DFT results

Formula & Symmetry & System & Functional & Remark & Result \\
\hline
Fe–Kr pair (neutral atoms, isolated) & - & lowest electronic state found, head-on collision, by centre-of-mass energy & scalar-relativistic LDA & not checked against measurements & distance of closest approach r$_0$ at E = 1 eV 2.030 Å; distance of closest approach r$_0$ at E = 3 eV 1.789 Å; distance of closest approach r$_0$ at E = 10 eV 1.531 Å; distance of closest approach r$_0$ at E = 30 eV 1.287 Å; distance of closest approach r$_0$ at E = 100 eV 1.019 Å; distance of closest approach r$_0$ at E = 300 eV 0.798 Å \\
the reaction Co(PF2)(PF3)* → Co(PF2)* + PF3* on Al/Co-terminated CoAl(110) & - & - & r2SCAN+rVV10//rev-vdW-DF2 & this method puts whole depositions too far uphill; the energy of spin polarization is rev-vdW-DF2's; the slab's lower magnetic state isn't used & ΔE of reaction with adsorbates at infinite separation -0.21 eV \\
InP (F-43m) with C on 3.12% of the P sites (6.1×10²⁰ cm⁻³) & - & periodic array of neutral dopants, at the undoped r2SCAN+rVV10 lattice, no spin-orbit coupling & LAK on r2SCAN geometries & not checked against measurements & ratio of free-hole concentration to dopant concentration 1 \\
substitutional Cl at the O site in a-InGaZnO with In:Ga:Zn = 4:1:1 & - & at an O site originally bonded to Zn at 1.96 Å, In at 2.09 Å, In at 2.14 Å, In at 2.20 Å, Fermi level at the conduction band minimum, against ½Cl2 and ½O2 & HISS & a learned potential made the glass; not checked against measurements; one site in one model; the ion has left its site, so it's more like an interstitial near a neutral vacancy; includes a lasting rearrangement of the glass & formation energy in charge state -1 3.16 eV \\
Ru2Al3 & I4/mmm & Al vacancy, site of multiplicity 4 and symmetry 4mm & RPBE + dilute-defect thermodynamics with r2SCAN vibrations & the same calculation in r2SCAN missed its lab check on diffusion in compounds; uses lower magnetic states in which it wasn't relaxed & log₁₀ of the thermal-equilibrium defect concentration per lattice site at 400 °C at exact stoichiometry -14.3; log10 of the equilibrium defect concentration per lattice site at 400 °C with 0.2 at.% excess Al -18.6; log10 of the equilibrium defect concentration per lattice site at 400 °C with 0.2 at.% excess Ru -9.9 \\
a free-standing (110) film of 4 cation layers cut from α-PbO2-type (Pbcn) TiO2 & - & indexed on a 4.5 × 5.5 × 4.9 Å cell, bare & r2SCAN+rVV10 & not checked against measurements & average bond length of 2-fold coordinated surface O 1.83 Å; average net atomic charge (Bader) of surface oxygen with 2 cation neighbors -1.03 e; average bond length of 3-fold coordinated surface O 1.96 Å; average net atomic charge (Bader) of surface oxygen with 3 cation neighbors -1.21 e \\
alpha-quartz SiO$_2$ & P3$_2$21 & fluorine dopant on an oxygen site paired with a vacant silicon site (FO–VSi), charge -1, C1 symmetry, atom: the defect's O, with 1 O and 1 Si as neighbours & r2SCAN & - & ω$_E$ (stiffest axis, all other atoms clamped) 750 1/cm; second-highest vibrational wavenumber from the single-atom partial Hessian (all other atoms frozen) 573 1/cm; lowest vibrational wavenumber from the single-atom partial Hessian (all other atoms frozen) 271 1/cm \\
amorphous ternary oxide containing indium and gallium in a mole ratio of 3 to 1 & - & Ga atom (bonded to 4 O; to 5 O without the defect; 2.16 Å from the defect) at an O vacancy (charge +2; the missing O was bonded to 4 In and 1 Ga; nearest metals Ga at 2.2 Å, In at 2.2 Å, In at 2.4 Å, In at 2.5 Å and In at 2.6 Å) & HSE06 on r2SCAN geometries & such values missed their lab check; a learned potential made the glass; includes a lasting rearrangement of the glass & ⁷¹Ga QCC (C_Q) 26.2 MHz \\
bulk InAs (F-43m) in which 3.12% of the arsenic sites are occupied by silicon (impurity density 5.6×10²⁰ cm⁻³) & - & periodic array of neutral dopants, at the undoped r2SCAN+rVV10 lattice, no spin-orbit coupling & HSE06 on r2SCAN geometries & this method missed its lab check & blue shift of the absorption edge 0.368 eV; hole optical mass 0.445 m_e; bare plasma frequency ω$_p$ 1.31 eV \\
the reaction Ir(EtCp)(cod)* → Ir(cyclo[C(CHCH3)CHCHCHCH])(cod)* + H* on Ir(111) & - & cod: 1,5-cyclooctadiene & optB88-vdW//rev-vdW-DF2 & this method puts whole depositions too far uphill & ΔE of reaction with adsorbates at infinite separation -2.70 eV \\
Al7BN8 & Cm & Na on B's site, an ordered alloy & DD-RSH-CAM & - & Na–N nearest-neighbour bond length for charge -2 2.24 Å; Na displacement from the ideal lattice site, charge state -2 0.14 Å \\
GaP & - & copper in an interstitial position (Cu$_{i}$), charge +1, no free-carrier scattering, 1e20 defects/cm³ & HSE06 (partly with r2SCAN force constants) + T-matrix and Boltzmann transport & the same calculation in r2SCAN missed its lab check on dopants that give free carriers; the defect's scattering is probably a little low; may not be converged in the phonon mesh & phonon thermal conductivity degradation (T = 300 K) 66 %; additional thermal resistivity at 300 K 17 m K/kW \\
a 2-atom Co cluster on Si0.5Ge0.5(100)-(2×1), with one H on each dimer atom & - & lowest form found, including any reaction with the surface & r2SCAN+rVV10 & it reacts with the surface, and a lower structure may well be missing & minimum intra-cluster Co-Co bond length 2.50 Å; d$_{min}$(H_surf) 1.58 Å; net atomic charge summed over the cluster, Bader method -0.73 e; net Hirshfeld spin moment of the cluster 1.5 Bohr magnetons; cluster adhesion energy referenced to the unrelaxed gas-phase cluster in its supported shape (positive means bound) 4.93 eV \\
Si$_2$N$_2$O (amorphous) & - & one He atom, at one cell's lowest site, centred 3.08 Å from the nearest atom of the undisturbed glass, closest contact He to O 3.08 Å & r2SCAN on r2SCAN+rVV10 geometries & not checked against measurements; a learned potential made the glass & insertion energy (from the gas phase, negative when bound) -0.01 eV \\
C on O's site in a stack of monoclinic HfO$_2$(010) between TiN(001) electrodes with 7.5 more O per nm² & - & 1.0 Å from the electrode's outer plane at interface 1, at a site bonded to 1 Hf + 1 Ti, 9.4×10¹³ per cm² & LAK & one site in one model; the defect moves or rebonds away from this site; not checked against measurements & defect formation energy (DFE) at the electrode's E$_F$, w.r.t. C(graphite) and molecular O$_2$ 5.92 eV \\
amorphous In-Ga-Zn oxide (In:Ga:Zn = 5:1:6) & - & O atom (bonded to 2 In, 1 Ga and 1 Zn; to 1 In, 1 Ga and 1 Zn without the defect; 2.49 Å from the defect) at interstitial H (charge -1; as H on metal; nearest metals Ga at 1.6 Å, Ga at 2.4 Å, Zn at 2.4 Å, Zn at 2.9 Å and In at 3.2 Å) & HSE06 on r2SCAN geometries & such values missed their lab check; a learned potential made the glass; usually not the lowest form at this charge & ¹⁷O quadrupolar coupling constant C_Q 3.33 MHz \\